HSE06 hybrid DFT predicts that the S–Ca complex (S(O)–Ca(Hf)) in baddeleyite-type HfO2 (charge +1, spin 1/2, on the O site with 3 Hf at a mean 2.08 Å, about C1 symmetry, nucleus: O with 1 S at 1.64 Å, 2 Hf at 2.19 to 2.26 Å and 1 Ca at 2.38 Å, 1.64 Å from the atom with the most spin) (remark: this charge is never the stable one) has a smallest-magnitude principal value of the ¹⁷O hyperfine tensor of 3.29 MHz, a ¹⁷O principal hyperfine coupling constant (middle by magnitude) of 7.27 MHz, a ¹⁷O principal hyperfine coupling constant (largest in magnitude) of -73.1 MHz and a core-polarization contribution to the ¹⁷O isotropic hyperfine coupling constant of 20.3 MHz.